Within optB88-vdW on rev-vdW-DF2 geometries, an ordered monolayer of the amine C10H6F17N (R-NH2 → RNH2*, R = 1H,1H,2H,2H-perfluorodecyl) on clean Ag(111) single-crystal surface (1-molecule cell, 2.32 molecules/nm²) (remark: this kind of calculation missed its lab check; such changes were mostly too negative; noisy by about 0.05 eV) is found to have a work function shift ΔΦ on coating of -0.90 eV. A Ga atom (bonded to 5 O; to 4 O without the defect; 3.49 Å from the defect) at interstitial H (charge -1; as a hydroxyl; nearest metals Zn at 2.6 Å, Zn at 2.7 Å, In at 3.0 Å, Ga at 3.5 Å and In at 3.8 Å) in low-density a-InGaZnO4 (ρ = 4.75 g/cm³) was studied in r²SCAN (remark: not checked against measurements; a learned potential made the glass; the structure isn't a minimum in HSE06; metals trap two of the electrons, and in HSE06 such forms are almost never as stable as charge +1; includes a lasting rearrangement of the glass; without the cell's charged background, about 0.2 eV higher per unit of positive charge; with the core hole its sign may differ), where its initial-state Ga 1s binding energy relative to the average for gallium in the defect-free film equals -0.08 eV and its Ga 1s binding energy shift without final-state effects, relative to the same atom in the absence of the defect equals -0.06 eV.